A pair made of silicon substituting for boron and sulfur substituting for nitrogen in zincblende BN (global-minimum configuration found for each charge state) was studied in DD-r2SCAN (remark: not checked against measurements), where its lowest principal elastic dipole moment at charge 0 (positive sign: defect expands the lattice) equals 31.4 eV, its second-largest principal component of the elastic dipole tensor for charge state 0 (positive if the defect expands the lattice) equals 48.7 eV and its highest principal component of the elastic dipole tensor, P_max (charge state 0, positive for expansion of the host) equals 65.9 eV.

Manganese substituting for aluminum in rhombohedral LaAlO₃ (space group R3̄c) (global-minimum configuration found for each charge state) was studied in DD-r2SCAN (remark: rough, as the host's stress is far from linear; the supercell may bias an open shell's anisotropy; not checked against measurements), where its lowest principal elastic dipole moment at charge 0 (positive sign: defect expands the lattice) equals 5.3 eV, its second-largest principal component of the elastic dipole tensor for charge state 0 (positive if the defect expands the lattice) equals 7.9 eV and its highest principal component of the elastic dipole tensor, P_max (charge state 0, positive for expansion of the host) equals 11.3 eV.

Sc on Zr's site in monoclinic ZrO2 (space group P21/c) (in its lowest form at each charge) was studied in DD-r2SCAN (remark: not checked against measurements), where its lowest principal value of the elastic dipole tensor for q = -1, E_F = E_VBM (positive = expansive) equals -1.8 eV, its second-largest principal value of the elastic dipole tensor P_ij at q = -1 with the Fermi level at the valence band edge (positive sign for expansion) equals -1.3 eV and its maximum principal elastic dipole, charge -1, E_F − E_VBM = 0 (positive for expansion) equals 3.1 eV.

Within DD-r2SCAN, a pair made of a vacant boron site and silicon substituting for arsenic in cubic BAs (global-minimum configuration found for each charge state) (remark: not checked against measurements) is found to have a lowest principal elastic dipole moment at charge 0 (positive sign: defect expands the lattice) of -5.2 eV, a second-largest principal component of the elastic dipole tensor for charge state 0 (positive if the defect expands the lattice) of 0.2 eV and a highest principal component of the elastic dipole tensor, P_max (charge state 0, positive for expansion of the host) of 0.2 eV.

A pair made of yttrium substituting for hafnium and fluorine substituting for oxygen in ferroelectric orthorhombic HfO₂ (global-minimum configuration found for each charge state) was studied in HSE06 (remark: not checked against measurements), where its lowest principal value of the elastic dipole tensor for q = -2, E_F = E_VBM (positive = expansive) equals 7.9 eV, its second-largest principal value of the elastic dipole tensor P_ij at q = -2 with the Fermi level at the valence band edge (positive sign for expansion) equals 12.4 eV and its maximum principal elastic dipole, charge -2, E_F − E_VBM = 0 (positive for expansion) equals 26.3 eV.

Within HSE06, a pair made of vanadium substituting for silicon and beryllium substituting for silicon in 4H-SiC (global-minimum configuration found for each charge state) (remark: not checked against measurements) is found to have a lowest principal elastic dipole moment at charge 0 (positive sign: defect expands the lattice) of -0.7 eV, a second-largest principal component of the elastic dipole tensor for charge state 0 (positive if the defect expands the lattice) of 2.1 eV and a highest principal component of the elastic dipole tensor, P_max (charge state 0, positive for expansion of the host) of 4.2 eV.

Within r2SCAN, a pair made of zirconium substituting for silicon and fluorine substituting for oxygen in α-quartz SiO₂ (global-minimum configuration found for each charge state) (remark: not checked against measurements) is found to have a lowest principal value of the elastic dipole tensor for q = +1, E_F = E_VBM (positive = expansive) of -2.2 eV, a second-largest principal value of the elastic dipole tensor P_ij at q = +1 with the Fermi level at the valence band edge (positive sign for expansion) of 2.3 eV and a maximum principal elastic dipole, charge +1, E_F − E_VBM = 0 (positive for expansion) of 7.3 eV.

Within HSE06, Zn on Si's site next to interstitial Co in diamond cubic Si (space group Fd-3m) (in its lowest form at each charge) is found to have a lowest principal value of the elastic dipole tensor for q = -1, E_F = E_VBM (positive = expansive) of 2.3 eV, a second-largest principal value of the elastic dipole tensor P_ij at q = -1 with the Fermi level at the valence band edge (positive sign for expansion) of 2.3 eV and a maximum principal elastic dipole, charge -1, E_F − E_VBM = 0 (positive for expansion) of 4.7 eV.